Calculated properties

Formula, Space group, System, Functional, Calculated E_g^dir [eV]
defect chalcopyrite cadmium gallium telluride, "I4̄, #82", +0.75% strain applied along the [001] axis, GGA-PBE, 1.035